Pd7Co [#225]
functional: WC
remark: doubtful: the cell isn't fully relaxed
magnetization M: 0.52 Bohr magnetons per atom

Cu2USr2S5 [#12]
functional: BEEF-vdW
magnetization M: 0.20 Bohr magnetons per atom

CoRu3MoTi3 [#99]
functional: DFT-r2SCAN
magnetization M: 0.26 Bohr magnetons per atom

PtCo2CrN [#123]
functional: DFT-PBEsol
magnetization M: 0.78 Bohr magnetons per atom

CrN [#139], uniaxial strain ∥ [100]: -3%, transverse dimensions constant
functional: DFT-PBEsol
magnetization M: 0.00 Bohr magnetons per atom

Ag2CoSnS4 [I-4]
functional: r2SCANh
magnetization M: 0.00 Bohr magnetons per atom

Ag2CuF4 [Cmce], +0.5% biaxial strain in the (001) plane
functional: DFT-PBEsol
magnetization M: 0.14 Bohr magnetons per atom

GaNi6Mn [#187]
functional: WC
magnetization M: 0.65 Bohr magnetons per atom

SrCoCdGa2 [P4/mmm], on the lattice of SrCoZnGa2
functional: DFT-r2SCAN
remark: doubtful: the cells may be in different spin or electronic states, so their differences needn't come from the stated change
magnetization M: 0.22 Bohr magnetons per atom

NiCo2TiO6 [R3]
functional: DFT-HSE06
magnetization M: 0.20 Bohr magnetons per atom

MoNiF6 [#148], -1.2% [0001] uniaxial strain
functional: DFT-HSE06
magnetization M: 0.00 Bohr magnetons per atom

Mn3Si2Te6 [P-31c], at 6 GPa
functional: DFT-PBEsol
remark: not the ground state
magnetization M: 0.81 Bohr magnetons per atom

Cu2Mn [#63]
functional: mBEEF
magnetization M: 1.34 Bohr magnetons per atom

Ni7Cu2 [C2/m], on the lattice of Pd7Cu2
functional: DFT-PBEsol
magnetization M: 0.49 Bohr magnetons per atom

Cr2BaO5 [#59], +3% [001] uniaxial strain
functional: DFT-HSE06
magnetization M: 0.00 Bohr magnetons per atom

ZnMn2SnO6 [R3], spins ferromagnetic
functional: r2SCAN+rVV10
magnetization M: 0.80 Bohr magnetons per atom

SnAlCo4Mn2 [#166]
functional: DFT-HSE06
magnetization M: 1.83 Bohr magnetons per atom

Co3Fe3Mn2Hf4 [#12]
functional: DFT-HSE06
magnetization M: 1.21 Bohr magnetons per atom

RhIrMnV [#47]
functional: optB88-vdW
remark: doubtful
magnetization M: 0.40 Bohr magnetons per atom

MnCO3 [#13], parallel (FM) spin order
functional: DFT (LDA)
magnetization M: 1.00 Bohr magnetons per atom

TiIn2CoO6 [#146], (0001)-plane biaxial strain: +0.75%
functional: DFT-HSE06
magnetization M: 0.30 Bohr magnetons per atom

NiPt2Sc [#139]
functional: HISS
magnetization M: 0.33 Bohr magnetons per atom

MnAuO2 [#166]
functional: PBEsol+SOC
magnetization M: 1.00 Bohr magnetons per atom

PtPd2Co2 [#107], at the lattice parameters of Co2Pd2Ni
functional: DFT-HSE06
magnetization M: 0.97 Bohr magnetons per atom